First-principles data

Cr2CoGe in F-43m, Al substituting for Ge, 1 in 8 by PBEsol+DMFT → largest paramagnetic-state d-shell local moment at long times 1.071 Bohr magnetons, maximum short-time (τ = 0) d-shell moment 2.173 Bohr magnetons
Mg4Zn4S5Se3 in P3m1, P substituting for Se (site 3 of 3), 1 in 9 by DFT (r2SCAN) → lattice parameter along the a axis 3.962 Å, lattice parameter c 26.21 Å, ⟨d_NN⟩ (dopant site, 4-fold coordination) 2.496 Å, volume change per atom -0.220 %
CrHf₂Si₂ in P4/mbm by SOGGA (remark: doubtful: it includes the strain energy of another functional's geometry) → E_f -0.74 eV/atom
Ni₂NdP₂ in I4/mmm, substitutional calcium on the neodymium site, 1/5 substitution by DFT (r2SCAN) (remark: doubtful: it includes the strain energy of another functional's geometry) → substitution energy 0.63 eV
zincblende GaSb, substitutional silicon on the antimony site, 1/16 substitution by LAK → theoretical widest band gap in the vicinity of the Fermi level 0.877 eV, theoretical HOMO-LUMO gap 0.000 eV [expt.: undoped GaSb (F-43m): band gap 0.67 eV (298 K)]
CrMo₂W₂C₅ in Amm2, substitutional oxygen on the carbon site (site 4 of 5), 1/25 substitution by DFT-PBEsol → D(E) averaged from about 0.4 eV below to about 0.4 eV above E_F 0.197 states/eV per atom
orthorhombic CuSrO₂ by DFT-PBEsol → D(E) averaged from about 0.4 eV below to about 0.4 eV above E_F 0.178 states/eV per atom
ZnAg₂Ca₃ in C2/m, substitutional cadmium on the silver site, 1/8 substitution by DFT (r2SCAN) → substitution energy -0.12 eV
La5P4As in Immm by N12 (remark: doubtful: it includes the strain energy of another functional's geometry) → E_f -1.46 eV/atom
Au₄PtFe in C2/m by DFT (r2SCAN) → E_f 0.03 eV/atom
CuBaSeF in P4/nmm by DFT (LDA) (remark: doubtful: it includes the strain energy of another functional's geometry) → E_f -2.10 eV/atom
ScAlO3 perovskite in Pnma, Te substituting for Al, 1 in 8 by TM (remark: doubtful: it includes the strain energy of another functional's geometry) → substitution energy 10.64 eV
AgNiPt₂, slab cut parallel to the (11-20) plane, thickness ≈ 8 Å by DFT-PBEsol → net magnetic moment μ 0.35 Bohr magnetons per atom
Pd₃La₃Ge, slab cut parallel to the (010) plane, thickness ≈ 9 Å, indices referred to the ordered cell by DFT-PBEsol → D(E) averaged from about 0.2 eV below to about 0.2 eV above E_F 0.715 states/eV per atom
Cu₂RuTa(100) slab in I4/mmm, t_film = 9.1 Å by N12 → work function φ 4.17 eV
two-layer pseudowollastonite (CaSiO₃), substitutional antimony on the silicon site (site 1 of 2), 1/6 substitution by r2SCAN+rVV10 (remark: doubtful: it includes the strain energy of another functional's geometry) → substitution energy 6.76 eV